Compound	System	Method	Remark	Result
α-cristobalite SiO2(101) surface with 4.9 single silanol groups/nm²	reaction O-Ta(NMe2)3(OH)* + H2O → O-Ta(NMe2)2(OH)2* + HNMe2 (co-reactant's ligand exchange; following O-H* + Ta(NMe2)5 → O-Ta(NMe2)4* + HNMe2 and then O-Ta(NMe2)4* + H2O → O-Ta(NMe2)3(OH)* + HNMe2; the grafted Ta is bonded to one O of the surface), computational cell spanning 1.63 nm^2	RPBE//r2SCAN+rVV10	r2SCAN+rVV10 missed its lab check on barriers	transition-state energy above the adsorbed reactants 0.78 eV; ΔE‡ relative to separated reactants 0.38 eV; reverse barrier from the adsorbed products 1.17 eV; effective activation barrier E_eff (maximum height of any state above any preceding state, desorption included) 0.78 eV
otherwise H-passivated Ge(001)-2×1 surface	reaction Si2Cl6(g) → Si2Cl5* + Cl* (dissociative adsorption) at the two atoms of one dimer (bare Ge and bare Ge), 2.56 nm² simulation cell	r2SCAN+rVV10	this method missed its lab check on barriers; a barrierless path may exist	transition-state energy relative to the adsorbed state 0.42 eV; apparent activation energy (TS relative to the separated reactants) -0.10 eV; energy barrier of the reverse step 1.82 eV; effective energy barrier (largest climb from any state to any later state on the path) 0.42 eV
H-terminated Si(111) (one H per surface Si atom)	etch step (*Si)2SiI2 + HI(g) → (*Si)SiI3 + *SiH (HI breaking the Si-Si back bond; once the site has reacted with 1 HI), lateral cell size: 1.15 nm²	HSE06-D3(BJ)//r2SCAN+rVV10	r2SCAN+rVV10 missed its lab check on barriers; a higher saddle may lie on the way; other bonds change too	intrinsic activation barrier (referenced to the adsorbed reactants) 1.86 eV; E(TS) − E(separated reactants) 1.50 eV; activation energy E_a of the reverse reaction from an intermediate 1.31 eV; overall reaction barrier, taken as the greatest climb from any state to one after it 1.86 eV
β-Si3N4(0001) slab with 6.0 NH2 and 6.0 NH surface sites per nm²	reaction N-H* + SiMe4 → N-SiMe3* + CH4 (first ligand exchange), computational cell spanning 1.50 nm^2	RPBE//r2SCAN+rVV10	r2SCAN+rVV10 missed its lab check on barriers	transition-state energy above the adsorbed reactants 3.01 eV; ΔE‡ relative to separated reactants 3.19 eV; reverse barrier from the adsorbed products 3.37 eV; effective activation barrier E_eff (maximum height of any state above any preceding state, desorption included) 3.19 eV